DFT results

anatase TiO2 (space group I41/amd), Y on Ti's site next to interstitial H, charge +1, spin 1/2, about Cs symmetry, nucleus: O with 3 Ti at 1.92 to 1.99 Å, 2.69 Å from the atom with the most spin, mean of 2 alike by PBEsol on HSE06 geometries (remark: a lower, rearranged state exists; the sign means little, as η is near 1) => ¹⁷O quadrupolar coupling constant C$_{Q}$ 1.12 MHz
adsorbate-free Rh(111), band of the up-and-down vibration of H bonded to three Rh (one mode per cell) at the reacting site before the step Cl* + H* → HCl (earlier: HCl dissociates at a bond to H), in-plane cell area of 1.0 nm² by DFT-PBEsol (remark: not checked against measurements) => surface-normal component of the infrared intensity per cell 0.1 km/mol